Computed values

formula & symmetry & functional & formation energy [eV/atom] \\
\hline
Sr2MgReO6 & I4/m & DFT (r2SCAN) & -2.72 \\
monoclinic NaSi2O5H & P2_1 & r2SCAN+rVV10 & -2.56 \\
orthorhombic VPbKO4 & Ama2 & DFT (r2SCAN) & -2.19 \\
WNiB & Cmcm & DFT (r2SCAN) & -0.28 \\
orthorhombic Tl2Rb2CsBr5 & Immm & r2SCAN+rVV10 & -1.55 \\
rhombohedral TcVCl6 & R3 & r2SCAN+U & -1.25 \\
Tl2Ag2TeS & P21/m & r2SCAN+rVV10 & -0.25 \\
tetragonal NaSi2BO6 & P-4 & DFT (r2SCAN) & -2.75 \\